cubic Co2FeSi (Fm-3m, No. 225), Rh on the Si site, 1 of 8 replaced
functional: r2SCAN
remark: doubtful
N(E) within ~0.4 eV of EF: 0.354 states/eV per atom
cell spin magnetic moment: 47.2 μ_B

monoclinic Mg7In (C2/m, No. 12)
functional: HSE06
N(E) within ~0.4 eV of EF: 0.364 states/eV per atom